DFT results

Formula  Symmetry  Case  Method  Result  experiment
NaKSe  R-3m, rhombohedral  -  HSE06  density 2.234 g/cm³; mean distance to the nearest neighbour 3.132 Å; lattice constant a 5.245 Å; lattice constant c 26.41 Å; mean distance from the K site to its first shell of neighbours 3.098 Å  -
Mg6Zn2N  Fm-3m, cubic  -  r2SCAN  density of states within about 0.2 eV of the Fermi level 0.314 states/eV per atom  -
WNbS2Se2  P3m1  -  r²SCAN+D3(BJ)  density 6.932 g/cm³; mean distance to the nearest neighbour 2.479 Å; lattice constant a 3.311 Å; lattice constant c 12.59 Å; mean distance from the Nb site to its 6 nearest neighbours 2.516 Å  -
La2NiGaC  P4/mmm, tetragonal  -  HISS  computed band gap 0.00 eV  -
NbCuZn  Cmcm, orthorhombic  -  LDA  density of states within about 0.2 eV of the Fermi level 0.675 states/eV per atom  -
AgSnSeF  P4/nmm, tetragonal  -  HSE06  computed band gap 1.67 eV  -
GeSi5C5Sn  P3m1, trigonal  -  HSE06  volume 12.5 Å³/atom  -
Ba2InBiO6  Fm-3m  -  r2SCAN  volume 15.2 Å³/atom  -
ordered TiIn0.5Al1.5  Cmmm, orthorhombic  -  TPSS  density of states within about 0.2 eV of the Fermi level 0.457 states/eV per atom  -
palmierite-type barium orthovanadate  -  uniaxial [1-100] strain of -0.75%  PBE0  computed band gap 6.15 eV  unstrained Ba3V2O8 (rhombohedral, R-3m): optical gap = 4.0 eV (fundamental absorption boundary, optical absorption)
Sr3Ag2Zn  P2/m, monoclinic  -  PBEsol  density of states within about 0.4 eV of the Fermi level 0.738 states/eV per atom; highest zone-centre vibration of the computed cell 128.7 cm⁻¹  -
CaRuO4  I41/a  -1% biaxial strain in the (001) plane  r2SCAN  net magnetic moment 0.00 μB/atom  -